[DFT (PBE)] WTaCO [P3m1, #156], (112̄0) face, thickness t = 7.6 Å: surface energy γ = 1.07 J/m^2
[DFT (PBE)] calcium diazenide [I4/mmm, #139], (100) face, thickness t = 7.2 Å: surface energy γ = 0.52 J/m^2
[DFT (PBEsol)] TaNbAsP [Imm2], (010) surface, 6.8 Å film (remark: doubtful: it includes the strain energy of another functional's geometry): surface energy γ = 2.68 J/m^2
[DFT (PBE)] chalcopyrite ZnSiAs2 [I-42d], (110) surface, 4.0 Å film (remark: doubtful: it includes the strain energy of another functional's geometry): surface energy γ = 0.53 J/m^2
[PET-MAD-S 1.6 (machine-learned potential)] Cu₂ThSi₂ [I4/mmm, #139], (100) face, thickness t = 4.1 Å: surface energy γ = 1.67 J/m^2
[DFT-LDA] LiCd [Fd-3m], (001) surface, 11.3 Å film: surface energy γ = 0.92 J/m^2
[r²SCAN+D3(BJ)] In2GaAlSb4 [Cm], (010) surface, 4.5 Å film (remark: doubtful: it includes the strain energy of another functional's geometry): surface energy γ = 0.52 J/m^2
[MACE-MPA-0+D3(BJ) (machine-learned potential)] Zn₃MgO₄ [Cm, #8], (010) face, thickness t = 4.9 Å: surface energy γ = 1.38 J/m^2
[PET-OMat-S (machine-learned potential)] rutile vanadium dioxide, (001) face, thickness t = 4.3 Å: surface energy γ = 1.67 J/m^2
[DFT (PBEsol)] CdZn4Se3Te2 [R3m], (11-20) surface, 4.2 Å film: surface energy γ = 0.23 J/m^2
[DFT (PBEsol)] wurtzite InSb [P63mc], (11-20) surface, 9.2 Å film: surface energy γ = 0.39 J/m^2
[PET-OMAD-S+D3(BJ) (machine-learned potential)] CaSr [P4/mmm, #123], (110) face, thickness t = 17.3 Å: surface energy γ = 0.51 J/m^2
[DFT (PBEsol)] MgO [Fm-3m], (110) surface, 7.4 Å film: surface energy γ = 2.37 J/m^2 [observed: MgO (Fm-3m): mean surface energy = 1 J/m² (298 K, in vacuum or inert gas)]
[DFT (PBEsol)] WTi [Cmmm, #65], (010) face, thickness t = 9.0 Å: surface energy γ = 2.67 J/m^2
[SevenNet-0 (machine-learned potential)] Ni2CuSn [Ama2], (010) surface, 9.2 Å film: surface energy γ = 0.97 J/m^2
[DFT (PBEsol)] zinc-blende boron antimonide, (110) face, thickness t = 3.7 Å (remark: doubtful: it includes the strain energy of another functional's geometry): surface energy γ = 1.06 J/m^2